Calculated properties

r²SCAN run on GdCu2InO4 (space group P-3m1) finished: hole mass (in the ab plane) = 2.4 m_e, hole mass (along c) = 20 m_e
r²SCAN+rVV10 run on monoclinic TlHfSe2F (space group P2_1/m) finished: hole mass (at 7° from c) = 0.62 m_e, hole mass (along b) = 1.2 m_e, hole mass (at 7° from the normal to the bc plane) = 3.3 m_e
r²SCAN run on monoclinic AuSb(PO4)2 (space group C2/m) finished: hole mass (along b) = 5.5 m_e, hole mass (along [101]) = 11 m_e
r²SCAN+rVV10 run on Cs2LaPuSe4 (space group P2/m) finished: hole mass (along b) = 0.81 m_e, hole mass (at 3° from a) = 3.1 m_e, hole mass (at 3° from the normal to the ab plane) = 10 m_e
r²SCAN+rVV10 run on K3NaSn3Se8 (space group P4/nbm) finished: hole mass (in the ab plane) = 1.2 m_e, hole mass (along c) = 34 m_e
r²SCAN+rVV10 run on orthorhombic SrLaAuTe2Se (space group Cmcm) finished: hole mass (along a) = 0.49 m_e, hole mass (along b) = 0.72 m_e, hole mass (along c) = 1.1 m_e
r²SCAN+rVV10 run on orthorhombic CaAg2GeSe4 (space group I222) finished: hole mass (along c) = 0.22 m_e, hole mass (along a) = 0.28 m_e, hole mass (along b) = 1.1 m_e
r²SCAN+rVV10 run on trigonal KLiRuCl6 (potassium lithium ruthenium chloride) (space group P-31c) finished: hole mass (in the ab plane) = 9.5 m_e, hole mass (along c) = 17 m_e